First-principles data

At the r2SCAN+rVV10 level, the (11-20) surface of MgZnO2 in P3m1 (4.9 Å film) shows an ionization energy of 5.84 eV.
At the PBE level, a (11-20) slab of V2MnCoSb2 (vanadium manganese cobalt antimonide) in R3m, #160 (8.3 Å slab) (remark: doubtful) shows an ionization energy of 4.27 eV.
According to rSCAN, a two-dimensional crystal of ZrSn2Se3S3 (remark: doubtful) has an ionization energy of 6.58 eV.
According to PBE, a (100) slab of ordered Mg0.4Zn0.6O in C2/m, #12 (13.6 Å slab) has an ionization energy of 5.17 eV.